DFT results

compound & system & functional & Cu(center)–F(ligand) distance [Å] & shortest central atom–ligand distance d(Cu–O) [Å] & largest Cu–O separation between centre and ligand [Å] & smallest ∠(F–Cu–O) [degrees] & widest F–Cu–O angle [degrees] & angle O-Cu-O [degrees] \\
\hline
gaseous CuF(hfac)⁻ & singlet, anion of: fluoro(hexafluoroacetylacetonato)copper & ωB97X-D3(BJ) & 1.821 & 1.917 & 2.525 & 111 & 166 & 82 \\